1. bare (001) surface of the monoclinic polymorph of HfO2, ordered monolayer of the alcohol C4H10O (R-OH → RO* + H*, R = butyl, H* on a surface anion): r²SCAN+rVV10 on rev-vdW-DF2 geometries (remark: not checked against measurements; a small difference, which magnifies errors) differential reaction energy per molecule from 2.53 to 3.79 molecules/nm² (negative = favorable) -2.5 eV